Calculated properties

| compound | system | functional | remark | result |
|---|---|---|---|---|
| SiH on Si-terminated C54-TiSi₂(111) | - | r²SCAN+rVV10//rev-vdW-DF2 | the same calculation in rev-vdW-DF2 missed its lab check | formation energy (against SiH4(g) and H2(g)) -0.06 eV |
| a vacancy of W in amorphous W50Si20N30 | mean over sites | RPBE on r²SCAN geometries | not checked against measurements; a learned potential made the glass; sites were chosen for an easy hop of the host's atom | formation energy (against bulk W) 1.11 eV |
| (O₂)_i in amorphous In–Ga–Zn–O (In:Ga:Zn = 1:3:2) | at a site beside a void where it rests at charge 0 as a triplet O2 molecule, with O bonded to no metal, and O bonded to no metal, Fermi level at the conduction band minimum, against O2 gas | r²SCAN | a learned potential made the glass; not checked against measurements, and a related check on crystals missed; without dispersion; one site in one model | formation energy (charge 0) 0.42 eV; formation energy (charge -1) 0.40 eV; formation energy (charge -2) 0.16 eV |
| BF adsorbed on Mo(110) | - | RPBE//rev-vdW-DF2 | the same calculation in rev-vdW-DF2 missed its lab check | formation energy (against BH3(g), HF(g) and H2(g)) -2.25 eV |